Simulation summary

A (0001)-oriented surface of BiAsSe3 in No. 160 (top layer Se, then As, from the bulk band edges) was studied in r2SCAN+rVV10, where its IP equals 5.62 eV.

Within HSE, a (110)-oriented surface of CuCo4GaS8 in No. 216 (top layer half a layer of S, then CuCo2GaS4, from the bulk band edges) is found to have an IP of 6.75 eV.

A (102)-oriented surface of CuHg2AlSe4 in No. 82 (top layer Se, then CuHg2AlSe2, from the bulk band edges) was studied in HSE, where its IP equals 5.77 eV.

Within HSE, a (001)-oriented surface of Sr2SiTe2S2 in No. 11 (top layer Sr, then Te and 2 S, from the bulk band edges) is found to have an IP of 3.80 eV.